Au$_{2}$Ga$_{2}$GdZr (P$\bar{6}$m2, no. 187) | r2SCAN | ΔE$_{f}$: -0.77 eV per atom
B$_{2}$CaS$_{4}$ (Pbcn, no. 60) | r2SCAN | ΔE$_{f}$: -1.00 eV per atom
CoGa$_{3}$Y$_{8}$ (P6$_{3}$mc, no. 186) | r2SCAN | ΔE$_{f}$: -0.44 eV per atom
B$_{3}$NbRh (Cmcm, no. 63) | r2SCAN | ΔE$_{f}$: -0.64 eV per atom
CsNb$_{2}$O$_{8}$U (P$\bar{3}$m1, no. 164) | r2SCAN+U | ΔE$_{f}$: -3.00 eV per atom
PTeTi$_{2}$ (R3m, no. 160) | r2SCAN | ΔE$_{f}$: -1.01 eV per atom
Ga$_{4}$Ge$_{2}$Y$_{3}$ (P$\bar{6}$2m, no. 189) | r2SCAN | ΔE$_{f}$: -0.65 eV per atom
TiMoGa6 (P4/mmm) | r2SCAN | ΔE$_{f}$: -0.26 eV per atom
V4MoRu (P4/mmm) | r2SCAN | ΔE$_{f}$: -0.27 eV per atom
As$_{2}$Na$_{6}$Pt (R$\bar{3}$m, no. 166) | r2SCAN | ΔE$_{f}$: -0.53 eV per atom
LaNpRb$_{2}$S$_{4}$ (P2/m, no. 10) | r2SCAN+rVV10 | ΔE$_{f}$: -2.06 eV per atom
GeNi$_{5}$Sc$_{6}$ (Immm, no. 71) | r2SCAN | ΔE$_{f}$: -0.51 eV per atom
CoCr$_{2}$GaO$_{6}$ (R3, no. 146) | r2SCAN+U | ΔE$_{f}$: -2.00 eV per atom
AlIr$_{3}$V$_{2}$ (P4/mmm, no. 123) | r2SCAN | ΔE$_{f}$: -0.72 eV per atom
Ba$_{4}$Cr$_{2}$NbS$_{9}$ (P321, no. 150) | r2SCAN | ΔE$_{f}$: -1.82 eV per atom
C$_{2}$CoFeLa (I$\bar{4}$m2, no. 119) | r2SCAN | ΔE$_{f}$: -0.13 eV per atom
KZnNpS3 (Cmcm) | r2SCAN+rVV10 | ΔE$_{f}$: -1.58 eV per atom
PaIBr6 (C2/m) | r2SCAN+rVV10 | ΔE$_{f}$: -1.15 eV per atom
Ge$_{2}$Pd$_{8}$Sn (Immm, no. 71) | r2SCAN | ΔE$_{f}$: -0.45 eV per atom
BaIn$_{4}$Pd (Cmcm, no. 63) | r2SCAN | ΔE$_{f}$: -0.56 eV per atom
ScMn₂SiC (#63) | r2SCAN | ΔE$_{f}$: -0.45 eV per atom
H$_{2}$Nb$_{3}$Sn (Ama2, no. 40) | r2SCAN | ΔE$_{f}$: -0.28 eV per atom
Ba$_{3}$BiCl$_{3}$O$_{3}$ (Pnma, no. 62) | r2SCAN+rVV10 | ΔE$_{f}$: -2.69 eV per atom
GdIr4B4 (P42/n) | r2SCAN | ΔE$_{f}$: -0.62 eV per atom
Ba₂PdPaO₆ (#123) | r2SCAN | ΔE$_{f}$: -2.78 eV per atom
CdCl$_{2}$FK (P2$_{1}$/m, no. 11) | r2SCAN+rVV10 | ΔE$_{f}$: -2.09 eV per atom
AlAu$_{2}$BaMg (I$\bar{4}$m2, no. 119) | r2SCAN | ΔE$_{f}$: -0.65 eV per atom
Ga$_{10}$La$_{3}$Pt (Pmmm, no. 47) | r2SCAN | ΔE$_{f}$: -0.74 eV per atom
CHf$_{4}$Te$_{5}$ (C2/m, no. 12) | r2SCAN | ΔE$_{f}$: -0.88 eV per atom
Ge$_{2}$Pr$_{3}$Ru$_{2}$ (Pbcm, no. 57) | r2SCAN | ΔE$_{f}$: -0.64 eV per atom
Br$_{6}$CoKY (C2, no. 5) | r2SCAN+U+rVV10 | ΔE$_{f}$: -1.60 eV per atom
Ba3SrMo4O16 (P1) | r2SCAN | ΔE$_{f}$: -2.76 eV per atom